Computed values

## Ta5MoN6 in P31m, neutral Ta vacancy (6-fold site), 36-atom cell
BEEF-vdW results
mean density of states in a window of roughly ±0.4 eV centred on E_F: 0.180 states/eV per atom

## MoWTa₂S₈ in P-6m2
rev-vdW-DF2 results
mean density of states in a window of roughly ±0.4 eV centred on E_F: 0.343 states/eV per atom
VRH shear modulus G: 34.19 GPa
VRH Young's modulus: 85.57 GPa
stiffness matrix element C11: 210.2 GPa
stiffness matrix element C12: 62.43 GPa
stiffness matrix element C13: 8.12 GPa

## CoSe in R3m
r²SCAN results
mean density of states in a window of roughly ±0.4 eV centred on E_F: 0.672 states/eV per atom

## W₄TaN₅ in P-6m2
v2-sregTM results
mean density of states in a window of roughly ±0.4 eV centred on E_F: 0.450 states/eV per atom

## Sn₃AuPt₄La₂ in P-4m2, neutral vacancy on the Pt sublattice (V_Pt) (site 1 of 3), 30-atom cell
PBEsol results
mean density of states in a window of roughly ±0.4 eV centred on E_F: 0.565 states/eV per atom

## Ag₃Pt in Pm-3m, Mg-for-Ag substitution (Mg_Ag), 1 in 24
r2SCAN+D3(BJ) results
mean density of states in a window of roughly ±0.4 eV centred on E_F: 0.256 states/eV per atom

## Au₂YBa in P4/mmm, Cu-for-Au substitution (Cu_Au), 1 in 16
PBEsol results
mean density of states in a window of roughly ±0.4 eV centred on E_F: 0.726 states/eV per atom

## AgReF₆ in R-3, Fe-for-Re substitution (Fe_Re), 1 in 4
r²SCAN results
mean density of states in a window of roughly ±0.4 eV centred on E_F: 0.335 states/eV per atom
spin polarization near E_F: 99.00 %
total spin moment m_s of the cell: 9 μ_B

## Cu3Au-type Ir₃Sc
PBEsol results
mean density of states in a window of roughly ±0.4 eV centred on E_F: 0.910 states/eV per atom

## TiPt12In3 in P4/mmm, neutral In vacancy (site 2 of 2), 32-atom cell
PBEsol results
mean density of states in a window of roughly ±0.4 eV centred on E_F: 0.684 states/eV per atom

## Ru, Li at a substitutional site (Li_Ru), 1 in 36
r2SCAN+D3(BJ) results
mean density of states in a window of roughly ±0.4 eV centred on E_F: 0.792 states/eV per atom

## hexagonal ZrO, Sb-for-Zr substitution (Sb_Zr) (6-fold site), 5.56% Sb
r²SCAN results
mean density of states in a window of roughly ±0.4 eV centred on E_F: 0.106 states/eV per atom

## PtMn in P4/mmm, Mg substituting for Mn, 1 in 16
HSE06 results
mean density of states in a window of roughly ±0.4 eV centred on E_F: 0.241 states/eV per atom
spin polarization near E_F: -1.03 %
total spin moment m_s of the cell: 4.672 μ_B
maximum atom-resolved spin moment: 4.418 μ_B

## Al₃Y₂Si₂ in C2/m, Ta-for-Y substitution (Ta_Y), 1 in 8
PBEsol results
mean density of states in a window of roughly ±0.4 eV centred on E_F: 0.290 states/eV per atom

## Ta₄LaO₁₂ in Im-3m, Nb-for-Ta substitution (Nb_Ta), 1 in 8
PBEsol results
mean density of states in a window of roughly ±0.4 eV centred on E_F: 0.388 states/eV per atom

## IrRh6Co7 in P3m1, Cu substituting for Co (site 7 of 7), 14.3% Cu
HSE06 results
remark: doubtful: the cell isn't fully relaxed
mean density of states in a window of roughly ±0.4 eV centred on E_F: 0.541 states/eV per atom
spin polarization near E_F: -23.09 %
total spin moment m_s of the cell: 18.4 μ_B
maximum atom-resolved spin moment: 2.396 μ_B

## ZrS in P4/nmm, Mg-for-Zr substitution (Mg_Zr), 25% Mg
LDA results
mean density of states in a window of roughly ±0.4 eV centred on E_F: 0.363 states/eV per atom

## Sr2Au6Ge3 in P31m, neutral Au vacancy (3-fold site), 33-atom cell
OFR2 results
mean density of states in a window of roughly ±0.4 eV centred on E_F: 0.409 states/eV per atom

## Sc3Ru2Au in P4/mmm, neutral C interstitial, 24-atom cell
PBEsol results
mean density of states in a window of roughly ±0.4 eV centred on E_F: 0.480 states/eV per atom

## PdPtLa₂P₂ in P-6m2, neutral interstitial H (Hᵢ), 24-atom cell
SCAN results
mean density of states in a window of roughly ±0.4 eV centred on E_F: 0.263 states/eV per atom

## Y₆As₂PS₃ in P-1, neutral vacancy on the Y sublattice (V_Y) (next to 3 As and 3 S), 36-atom cell
PBEsol results
mean density of states in a window of roughly ±0.4 eV centred on E_F: 0.255 states/eV per atom

## Pt9ZnIn2 in P4/mmm
WC results
mean density of states in a window of roughly ±0.4 eV centred on E_F: 0.716 states/eV per atom

## Al₂ScY in P4/mmm
MN15-L results
mean density of states in a window of roughly ±0.4 eV centred on E_F: 0.371 states/eV per atom

## Nb₃MgO₈ in Cm, Cl-for-O substitution (Cl_O) (site 2 of 8), 12.5% Cl
PBEsol results
mean density of states in a window of roughly ±0.4 eV centred on E_F: 0.366 states/eV per atom